Calculated properties

According to r2SCAN, from the Fermi surface, A15 triniobium tin (No. 223) has a ⟨ω_p⟩ of 3.62 eV.
At the HSE06 level, Ti12K2O25 (No. 1) shows a volume of 12.6 A^3/atom.
According to PBEsol, MnP-type vanadium arsenide has a ΔE_f of -0.56 eV/atom.
According to r²SCAN, Zn3Ni4Ge (No. 139) has a K_0 of 171 GPa.